When the reaction Ru(tmm)(CO)3 → Ru(tmm)(CO)2* + CO* (Ru(tmm)(CO)3 = tricarbonyl(trimethylenemethane)ruthenium) at a full inhibitor layer of aniline (bound by aniline → C6H6N* + ½ H2; 2.6 per nm²) on clean Mo(110) (cell footprint 1.54 nm², gas pressure set to 10 Pa) is calculated with transition-state theory on r2SCAN+rVV10 (remark: not checked against measurements; from a constrained structure, not a true saddle; the inhibitors move aside, over an unknown barrier; the product can fall back, so it assumes a further step that takes 1 s; the top may be a constrained point on the way into the layer; with estimated vibrations), the log10 of the net rate per site in s⁻¹, ignoring competing reactions (150 °C) is -11.0, the log10 of the net rate per site in s⁻¹, ignoring competing reactions (250 °C) is -11.8 and the log10 of the net rate per site in s⁻¹, ignoring competing reactions (350 °C) is -12.4.

We ran DD-PBE0 on HSE06 geometries on Fe replacing Zr in monoclinic ZrO2 (P21/c, No. 14) (charge +2, spin 3, about C1 symmetry, nucleus: O with 1 Fe at 2.21 Å and 2 Zr at 2.25 to 2.30 Å, 2.21 Å from the atom with the most spin) and found that its isotropic ¹⁷O hyperfine coupling a is -15.6 MHz, its axial ¹⁷O hyperfine coupling b (A∥ = a + 2b) is -19.7 MHz, its quadrupole coupling eQVzz/h of ¹⁷O is -14.0 MHz and its net spin on the atom (in its Voronoi cell) is 0.960 electrons.

We ran BEEF-vdW on rev-vdW-DF2 geometries on an ordered monolayer of the thiol C11H24S (R-SH → RS* + H*, R = undecyl, H* on a surface anion) on HfO2(-111) (monoclinic, clean surface) (grafting density 4.58 molecules/nm², 2 per simulation cell) (remark: not checked against measurements; protons moved, so the layer isn't quite the equation's product) and found that its reaction energy per molecule (from the uncoated surface and the gas, negative if favourable) is -1.23 eV.

When HF-modified wurtzite ZnO(10-10) (3.0 molecules/nm² adsorbed on the clean surface) (1.34 nm² slab cell) is calculated with r2SCAN+rVV10, the shift of the vacuum level from the unmodified surface (against the potential deep in the slab) is 1.13 eV.

When AlCl3 adsorbed on clean Ru(0001) (in-plane cell area 1.01 nm²) is calculated with optB88-vdW//r2SCAN+rVV10 (remark: not checked against measurements), the molecular adsorption energy (negative if bound) is -2.25 eV.

We ran harmonic transition-state theory on r2SCAN+rVV10//rev-vdW-DF2 on the reaction Ti(N(CH3)2)3(Cp)* → Ti(N(CH3)2)3* + (Cp)* on Si-terminated C54-TiSi2(111) (remark: the same calculation in rev-vdW-DF2 missed its lab check on barriers; the surface itself rearranges; a much lower path may exist; DFT didn't follow the whole path) and found that its log10 of the backward rate constant in s⁻¹ (300 °C, per site at unit coverages) is 1.7.

When a Zn atom (bonded to 4 O; 1.87 Å from the defect) at an O vacancy (charge 0; the missing O was bonded to 1 Ga and 2 Zn; nearest metals Ga at 1.4 Å, Zn at 1.8 Å, Zn at 1.9 Å, Ga at 2.9 Å and Ga at 3.0 Å) in amorphous InGaZnO4 (cooled at 3 K/ps) is calculated with LAK on r2SCAN geometries (remark: such values missed their lab check; a learned potential made the glass), the quadrupole coupling C_Q of ⁶⁷Zn is -12.4 MHz.

We ran optB88-vdW//rev-vdW-DF2 on *AlH2I → *AlH2 + *I on the Al/Co-terminated CoAl(110) facet (remark: the same calculation in rev-vdW-DF2 missed its lab check; the saddle is mainly another motion than the bond's breaking) and found that its activation barrier from the adsorbed reactant is 0.78 eV and its energy of the transition state relative to the gas-phase reactant is -2.66 eV.

We ran r2SCAN+rVV10 on Sb:Hf0.5Zr0.5O2 in the antipolar Pbca phase, 12.5 cation% Sb, with compensating V_O on 3.12% of O sites (zero stress, one Hf14Zr14Sb4O62 special quasirandom structure (SQS)) and found that its volume per cation site is 34.03 Å³.

When Fe on Al's site in alpha-Al2O3 (R-3c) (charge +2, spin 3/2, about C3 symmetry, nucleus: O with 4 Al at 1.84 to 2.00 Å, 3.51 Å from the atom with the most spin, mean of 3 alike) is calculated with r2SCAN on HSE06 geometries, the quadrupole coupling eQVzz/h of ¹⁷O is 2.28 MHz and the net spin on the atom (in its Voronoi cell) is 0.010 electrons.

When XeF2 on beta-Si3N4 (0001) having 6.0 NH2/nm² plus 6.0 NH/nm² (coverage 0.67 per nm², reacted: split into Xe (unbound), F (unbound) and F (on Si), 2 Xe-F bonds opened) is calculated with RPBE-D3//r2SCAN+rVV10 (remark: not checked against measurements), the reactive adsorption energy from the gas (negative if exothermic) is -2.73 eV.

We ran r2SCAN on cubic BN (F-43m, No. 216) (under (111)[-1-12] shear, all other stress components relaxed) and found that its stiffness of the softest long-wavelength acoustic wave (at 23.2% shear strain) is 125.7 GPa.

When F-43m 3C-SiC with 1.56% P occupancy of the C site (7.6×10²⁰ cm⁻³) (periodically repeated neutral dopants, lattice constants fixed at the undoped r2SCAN values, no SOC) is calculated with r2SCAN (remark: not checked against measurements), the dopant scattering potential for electrons (rms matrix element times cell volume, between states 1.44 Å⁻¹ apart and 0.00 eV from the band edge) is 75 eV Å³.

When a substitutional Sn impurity neighboring a substitutional Zn impurity in Si (charge -1, spin 1/2, about C3v symmetry, nucleus: Si with 4 Si at 2.35 to 2.36 Å, 3.91 Å from the atom with the most spin, mean of 3 alike) is calculated with DD-PBE0 on HSE06 geometries (remark: the isotropic part lacks core polarization), the isotropic ²⁹Si hyperfine coupling a is -13.6 MHz and the axial ²⁹Si hyperfine coupling b (A∥ = a + 2b) is -3.73 MHz.

We ran r2SCAN+rVV10 on a monolayer of SnTe isostructural with SnS (under +2% uniaxial strain along the armchair direction, zigzag lattice constant fixed, relaxed from a polar initial structure) (remark: not checked against measurements) and found that its lattice constant along the armchair axis is 4.697 Å, its lattice constant along the zigzag axis is 4.501 Å, its thickness between its outer atomic planes is 2.99 Å, its polar displacement of the metals along the armchair axis is 0.290 Å, its in-plane 2D polarization is 269 pC/m and its effective charge of a metal atom over its polar displacement is 6.1 e.

We ran ωB97M-V//r2SCAN+rVV10 on the reaction OH* + OctSH → C8H17S* + H2O (OctSH = 1-octanethiol) on amorphous SiO2 with 4.1 OH per nm² (2.90 nm² cell) (remark: r2SCAN+rVV10 missed its lab check on barriers; one patch of a glass that a learned potential made; the slab has a lower form) and found that its activation barrier (from the adsorbed state) is 1.92 eV and its transition-state energy (relative to the separated reactants) is 0.88 eV.

We ran LAK on r2SCAN geometries on an O atom (bonded to 2 In and 2 Ga at 1.88 to 2.45 Å) in a-In–Ga–Zn–O with cation ratio In:Ga:Zn = 2:2:1 (quenched sample no. 6, free of defects) (remark: such values missed their lab check; a learned potential made the glass) and found that its quadrupole coupling C_Q of ¹⁷O is 4.22 MHz.

When the gas-phase abstraction NbBr5 + CH3 → NbBr4 + CH3Br is calculated with ωB97M-V//ωB97X-D3(BJ) (remark: this method missed its lab check on transition metals' reaction enthalpies), the reaction enthalpy at 298 K is -111.2 kJ/mol, the Gibbs energy of reaction at 100 °C and 1 bar is -118.9 kJ/mol, the Gibbs energy of reaction at 200 °C and 1 bar is -120.2 kJ/mol, the Gibbs energy of reaction at 300 °C and 1 bar is -121.1 kJ/mol and the Gibbs energy of reaction at 400 °C and 1 bar is -121.8 kJ/mol.

When the reaction ZnEt2 → C4H9Zn* + H* (by C-H scission, with the H going to the surface's N; ZnEt2 = diethylzinc) on bare TiN(100) (1.16 nm² cell) is calculated with r2SCAN+rVV10 (remark: this method missed its lab check on barriers), the activation barrier (from the adsorbed state) is 1.43 eV and the transition-state energy (relative to the separated reactants) is 0.15 eV.

When the reaction Hf-O + H2O → Hf-OH + H-O of one molecule with one Hf-O bond in amorphous phase of HfSiO4 (at one 1.87 Å bond picked for a low product, with the attacked Hf bonded to 6 O, and the leaving O to 2 Hf at an angle of 149° to the bond, in the product) is calculated with r2SCAN+rVV10 (remark: a learned potential made the glass; other bonds change too; the molecule splits at another bond first; the attacked bond doesn't fully break), the distance from the attacked Hf to the leaving O is 2.11 Å, the distance from the attacked Hf to the molecule's O is 1.99 Å, the distance from the molecule's O to the transferred H is 3.47 Å and the distance from the leaving O to the transferred H is 0.97 Å.

When the dissociation of an isolated RuOF4 molecule into RuF4 and O⁻ upon capture of a free electron is calculated with PBE0-D3(BJ)//ωB97X-D3(BJ) (remark: not checked against measurements), the thermochemical threshold energy at 0 K is 1.82 eV.

When interstitial hydrogen in amorphous indium zinc oxide (In:Zn = 1:1) (mean over O sites coordinated by 1 In and 2 Zn) is calculated with r2SCAN (remark: a learned potential made the glass; not checked against measurements), the energy relative to the average O site (charge +1) is -0.26 eV.

We ran scalar-relativistic PBE0 on an isolated pair of neutral F and W atoms (lowest electronic state found, relative to the separate atoms) (remark: not checked against measurements; lacks spin-orbit coupling, which matters here) and found that its interaction energy (0.8 Å apart) is 163.8 eV, its interaction energy (0.9 Å apart) is 95.33 eV, its interaction energy (1 Å apart) is 55.29 eV, its interaction energy (1.1 Å apart) is 31.18 eV, its interaction energy (1.2 Å apart) is 16.33 eV and its interaction energy (1.3 Å apart) is 7.254 eV.

When a layer of N adatoms on Si-terminated ZrSi2(021) (lattice parameters c < a < b) (slab cell with a surface area of 0.92 nm²) is calculated with RPBE//rev-vdW-DF2 (remark: not checked against measurements; the surface itself rearranges; lies above a mixture of thinner and denser layers in rev-vdW-DF2; may be far too high, as forms that rebuild the surface were set aside), the mean formation energy per adsorbate (13.1 per nm², against N2(g)) is -0.48 eV.

When the band of the N-H stretch of hydrogen-bonded NH bonded to three Al (one mode per cell) at the reacting site after the step N-H* + HfCl4 → N-HfCl3* + HCl on AlN(10-10), with one NH2 on each top Al and one H on each top N (0.9 nm² cell) is calculated with r2SCAN+rVV10 (remark: not checked against measurements; noisy force constants; the product may have lower forms), the infrared intensity (per cell, field normal to the surface) is 32 km/mol.

We ran B2GP-PLYP-D3(BJ)//ωB97X-D3(BJ) on PClBr2 → PClBr + Br (gas phase) (remark: not checked against measurements) and found that its bond dissociation energy at 0 K is 2.54 eV.

When zinc-doped wurtzite BeO (16.7% of cation sites) (zero stress, one Be40Zn8O48 special quasirandom structure (SQS), single-domain) is calculated with r2SCAN+rVV10 (remark: not checked against measurements), the piezoelectric constant d33 is 1.7 pm/V, the piezoelectric constant d31 is -0.9 pm/V, the piezoelectric constant d15 is -1.3 pm/V and the piezoelectric constant d33,f of a clamped film (along c) is 1.20 pm/V.

We ran r2SCAN+rVV10 on the reaction Hf(NMe2)4 → C8H23HfN4* + H* (by C-H scission; Hf(NMe2)4 = tetrakis(dimethylamido)hafnium) at a full inhibitor layer of 3-hexyne (bound by hexyne → C6H9* + ½ H2; 3.4 per nm²) on clean Co(0001) (in-plane cell area 1.47 nm²) (remark: not checked against measurements; a higher saddle may lie on the way) and found that its transition-state energy (relative to the separated reactants) is 1.47 eV and its activation barrier (from the adsorbed state) is 2.22 eV.

We ran r2SCAN on H at the asymmetric 35.4° grain boundary (1 -4 1)/(-11 -4 5) (Σ27) in L12 Al3Sc (lowest-energy structure located, 1.88 solutes per nm²) and found that its shortest H-Al distance is 1.75 Å and its mean Voronoi volume of the H solute atoms is 12.8 Å³.

When the short-circuited Pt/o-Hf0.5Zr0.5O2/Pt heterostructure (polar Pca2_1 phase, all layers (111)-oriented) (4 cation planes thick, ordered alloy, fcc Pt strained to fit the film, abrupt single-domain model, polarization counted from cubic fluorite, at the interface that the polarization points away from) is calculated with r2SCAN+rVV10 (remark: not checked against measurements; an electrode reconstructed), the areal density of contacts from the film's O to the electrode's Pt is 6.6 per nm², the shortest length of contacts from the film's O to the electrode's Pt is 2.02 Å, the mean length of contacts from the film's O to the electrode's Pt is 2.10 Å, the areal density of contacts from the film's Hf to the electrode's Pt is 13.3 per nm², the shortest length of contacts from the film's Hf to the electrode's Pt is 3.05 Å and the mean length of contacts from the film's Hf to the electrode's Pt is 3.45 Å.

We ran r2SCAN on an O atom (bonded to 3 In and 1 Ga; 2.62 Å from the defect) at interstitial H (charge +1; as a hydroxyl; nearest metals Zn at 2.2 Å, Ga at 2.4 Å, Zn at 2.4 Å, In at 2.6 Å and In at 2.8 Å) in a-In–Ga–Zn–O with cation ratio In:Ga:Zn = 2:1:1 (remark: not checked against measurements; a learned potential made the glass; without the cell's charged background, about 0.2 eV higher per unit of positive charge; with the core hole its sign may differ) and found that its initial-state O 1s binding-energy shift (relative to its element's mean in the defect-free film) is -0.16 eV and its initial-state O 1s binding-energy shift (relative to the same atom without the defect) is 0.15 eV.

When a native Rh interstitial in orthorhombic Rh2Si (Pnma, No. 62) is calculated with PBEsol + transition-state theory with r2SCAN vibrations (remark: the same calculation in r2SCAN missed its lab check on diffusion in compounds), the log10 of the defect's own diffusion coefficient in cm²/s at 300 °C (along b) is -5.6.